Computed values

At the PBEsol level, HfSiC2 in P63mc, hexagonal (on the lattice of TiSiC2) (remark: doubtful) shows a static dielectric constant ε0 of 17.